First-principles data

When orthorhombic Cu5V [Cmmm, no. 65] is calculated with GGA-PBEsol (remark: not the ground state), the E_form is 0.15 eV atom⁻¹.
When tetragonal Cu2Se4SiZn [I-42m, no. 121] is calculated with SevenNet-0 (machine-learned potential), the E_form is -0.41 eV atom⁻¹.
We ran GGA-PBEsol on orthorhombic Cs2GeP2 [Ibam, no. 72] and found that its E_form is -0.42 eV atom⁻¹.
We ran HSE on cubic GaIn3 [Pm-3m, no. 221] (remark: doubtful: it includes the strain energy of another functional's geometry) and found that its E_form is 0.05 eV atom⁻¹.
We ran r2SCAN+rVV10 on tetragonal Ca4O5Zn [I4, no. 79] (remark: doubtful: it includes the strain energy of another functional's geometry) and found that its E_form is -2.93 eV atom⁻¹.
We ran MACE-MPA-0 (machine-learned potential) on tetragonal CdMgSr10 [I4/mmm, no. 139] and found that its E_form is -0.06 eV atom⁻¹.
When trigonal HKNaP [P3m1, no. 156] is calculated with r2SCAN+D3(BJ)-ATM, the E_form is -0.44 eV atom⁻¹.
When rhombohedral Cu3NiPdSc [R3m, no. 160] is calculated with HSE, the E_form is -0.37 eV atom⁻¹.
When trigonal CdNa2STe [P3m1, no. 156] is calculated with r²SCAN, the E_form is -1.02 eV atom⁻¹.
When cubic InLaYZn [F-43m, no. 216] is calculated with HSE, the E_form is -0.50 eV atom⁻¹.
When tetragonal InO8P2Y [I-4m2, no. 119] is calculated with GGA-PBEsol, the E_form is -2.61 eV atom⁻¹.
We ran PBEsol+SOC on tetragonal AuGe2InLa [I-4m2, no. 119] (remark: doubtful: it includes the strain energy of another functional's geometry) and found that its E_form is -0.49 eV atom⁻¹.